At the PBEsol ΔSCF on r2SCAN geometries level, a complex of an oxygen vacancy and substitutional scandium on the zirconium site in monoclinic zirconium(IV) oxide (charge +1, on the O site with 3 Zr at 2.05 to 2.16 Å, atom: Zr with 6 O at 2.03 to 2.16 Å, 2.3 Å from the defect) (remark: such values missed their lab check, which had only other elements) shows a ΔEB(Zr 3d) relative to the perfect crystal of 0.32 eV.
At the LAK on r2SCAN geometries level, an O atom (bonded to 3 In; 3.36 Å from the defect) at an O vacancy holding two H (charge +2; as one H on metal and a hydroxyl; the missing O was bonded to 3 In; nearest metals In at 2.2 Å, In at 2.3 Å, In at 2.4 Å, In at 3.2 Å and In at 3.2 Å) in amorphous In₂O₃ (remark: such values missed their lab check; a learned potential made the glass) shows a ¹⁷O C_Q of 3.91 MHz.
According to r2SCAN, a complex of substitutional sulfur on the oxygen site and substitutional carbon on the oxygen site in monoclinic hafnium(IV) oxide (defect charge +2, O site with CN = 3, host d(O–Hf) = 2.04–2.14 Å) has a Bader charge of one O atom 3.1 Å from the defect center of -1.35 e, a ⟨q_Bader⟩ over 2 O atoms at 3.3 Å from the defect centre of -1.30 e, a Bader charge of one O atom 3.4 Å from the defect center of -1.35 e, a Bader charge of one Hf atom 3.4 Å from the defect center of 2.66 e, a Bader charge of one O atom 3.6 Å from the defect center of -1.30 e and a Bader charge of one Hf atom 3.7 Å from the defect center of 2.63 e.
At the r2SCAN+rVV10 with HSE06 band edges level, Fe on Bi's site in BiSbTe3 [P2/m] (an ordered alloy) (remark: an unsure finite-size correction; spin-orbit coupling matters here, and is left out; less sure for a partly filled d or f shell; this method missed its lab check) shows a (1-/0) CTL above the VBM of 0.17 eV and a (1-/0) CTL below the CBM of 0.43 eV.